Calculated properties

HSE06-D3(BJ)//r2SCAN+rVV10 gives the reaction O-H* + GeCl4 + MeNH2 → O-GeCl3* + MeNH2·HCl (first ligand exchange) on hydroxylated α-cristobalite SiO₂(101) (single silanols, 4.9 OH/nm²) (computational cell spanning 1.63 nm^2) a theoretical gap of the thin slab with its surface states (before the step) of 7.75 eV, a highest occupied level of the slab (before the step, relative to vacuum) of -9.19 eV, a lowest unoccupied level of the slab (before the step, relative to vacuum) of -1.44 eV, a theoretical gap of the thin slab with its surface states (after the step, with any gaseous product gone) of 6.17 eV, a highest occupied level of the slab (after the step, with any gaseous product gone, relative to vacuum) of -8.94 eV and a lowest unoccupied level of the slab (after the step, with any gaseous product gone, relative to vacuum) of -2.77 eV. HSE06-D3(BJ)//r2SCAN+rVV10 gives the etch step H2O2(g) → H2O (near the surface, with no covalent bond to it) + O (on the site's neighbour Si and a further Si), with the surface's Si-Si and As-Si parted (the first reaction of H2O2 near the Si-Si back bond of (*Si)2(*SiH)SiH; doped with As; As in place of a subsurface Si, two bonds from the site) on Si(100)-(2×1):H with one H per dimer atom (lateral cell size: 1.18 nm²) (remark: for very heavy doping, and the dopant's effect is uncertain by about 0.1 eV; its k-points omit Γ, so the gap may be too wide) a theoretical gap of the thin slab with its surface states (with the products adsorbed) of 1.00 eV. HSE06-D3(BJ)//r2SCAN+rVV10 gives the etch step (*Ge)2(*SiH)Ge• + SF4(g) → (*Ge)2(*SiH)GeF + SF3(g) (the dangling bond taking F from SF4) on Si₀.₅Ge₀.₅(100)-2×1 with one H saturating the dangling bond of each dimer atom (lateral cell size: 1.22 nm²) (remark: a structure isn't fully relaxed; its k-points omit Γ, so the gap may be too wide; one random arrangement of the alloy) a theoretical gap of the thin slab with its surface states (after the step, with any gaseous product gone) of 2.04 eV, a highest occupied level of the slab (after the step, with any gaseous product gone, relative to vacuum) of -5.59 eV and a lowest unoccupied level of the slab (after the step, with any gaseous product gone, relative to vacuum) of -3.55 eV. HSE06-D3(BJ)//r2SCAN+rVV10 predicts that the etch step (*N)2SiF2 + HF(g) + HF(g) → (*N)SiF3 + *NH + HF(g) (HF breaking the Si-N back bond, with a second HF as the proton's relay; once the site has reacted with 1 HF; the site also has a dative bond to *NH) on NH₂/NH-terminated a-Si₃N₄ (4.3 NH₂ nm⁻², 4.3 NH nm⁻²) (at the Si that starts bonded to F at 1.64, F at 1.68, N at 1.86, N at 1.96 and N at 1.96 Å, whose 1.86 Å bond breaks, 1.16 nm² cell) (remark: one patch of a glass that a learned potential made; one site of one small amorphous model; the surface is metastable, as it has a lower form) has a theoretical gap of the thin slab with its surface states (before the step) of 4.63 eV, a highest occupied level of the slab (before the step, relative to vacuum) of -5.87 eV and a lowest unoccupied level of the slab (before the step, relative to vacuum) of -1.24 eV. HSE06-D3(BJ)//r2SCAN+rVV10 gives the etch step Br2(g) → Br (on a further Ge) + Br (on the site's own Ge), with the surface's Ge-Ge and Ge-Ge parted, and Ge-H formed (the first reaction of Br2 near the Ge-Ge chain bond of (*Ge)(*GeH)2GeH) on hydrogen-terminated germanium (110) with one Ge-H bond per top-layer atom (lateral cell size: 1.36 nm²) (remark: its k-points omit Γ, so the gap may be too wide) a theoretical gap of the thin slab with its surface states (before the step) of 2.47 eV, a highest occupied level of the slab (before the step, relative to vacuum) of -5.14 eV, a lowest unoccupied level of the slab (before the step, relative to vacuum) of -2.67 eV, a theoretical gap of the thin slab with its surface states (at the transition state) of 1.60 eV and a theoretical gap of the thin slab with its surface states (with the products adsorbed) of 1.62 eV.